Simulation summary

crystal & space group & system & observed & method & remark & result \\
\hline
TaRu$_2$Al & P4/mmm & - & - & r²SCAN & without LO-TO splitting & ω$_{max}$(Γ) 326 cm-1 \\
Cu & - & biaxially strained by +1.6% in the (001) plane, cell otherwise fixed & unstrained Cu (Fm-3m): plasma energy 8.88 eV (Drude fit to measured dielectric function), plasma energy 9 eV (approximate, Drude plasma energy), plasma energy 9.3 eV (bulk, Drude parameter) & GGA-PBE & - & electronic DOS in a window of about ±0.2 eV centered on the Fermi energy 0.309 states/eV per atom; mean Fermi velocity ⟨v$_F$⟩ 10.83 10⁵ m/s; direction-averaged Drude plasma frequency 8.845 eV; ab-plane unscreened plasma frequency 8.853 eV; ħω_p,c 8.830 eV; product of resistivity and electron mean free path, averaged over directions 6.904 10⁻¹⁶ Ω m² \\
Pd & - & (001) plane strained biaxially by +1.5% & - & GFN1-xTB (tight binding) & - & energy relative to the unstrained structure -0.585 meV atom⁻¹; mean in-plane stress (negative in compression) -0.061 GPa \\
TaAs & P-62m & - & - & GGA-PBEsol & - & electronic DOS in a window of about ±0.2 eV centered on the Fermi energy 0.363 states/eV per atom; direction-averaged Drude plasma frequency 2.613 eV; ab-plane unscreened plasma frequency 2.664 eV; ħω_p,c 2.507 eV; product of resistivity and electron mean free path, averaged over directions 26.23 10⁻¹⁶ Ω m²; ρλ figure of merit for basal-plane transport 25.40 10⁻¹⁶ Ω m² \\
cubic CdF$_2$ & - & - & electron mass 0.4 m_e & GLLB-SC & - & CBM effective mass 0.47 m₀ \\
WNb$_3$ & P4/mmm & - & - & GGA-PBEsol & - & bulk modulus 212 GPa \\
MgCaO$_2$ & R-3m & - & - & PW91 & doubtful: it includes the strain energy of another functional's geometry & formation energy -2.79 eV atom⁻¹ \\
GaBP2 & P3m1 & - & - & PET-OMAD-S (machine-learned potential) & - & formation energy -0.16 eV atom⁻¹ \\
AlAs & - & (110) plane strained biaxially by -0.75% & unstrained AlAs (zincblende, F-43m): band gap 2.15 eV (298 K) & GGA-PBEsol & - & calculated E$_{gap}$ 1.24 eV \\
ordered Ti$_{0.5}$Zr$_{0.5}$Ni & Fm-3m & in the TiNi$_2$Al lattice & - & r²SCAN & - & net magnetization 0.00 μB/atom \\
calcite-type InBO$_3$ & - & - & - & GGA-PBEsol & without LO-TO splitting & ω$_{max}$(Γ) 1222 cm-1 \\
TaMo$_3$ & P4/mmm & in the WMo$_3$ lattice & - & r²SCAN & - & intrinsic resistivity at 300 K 4.1 μΩ cm \\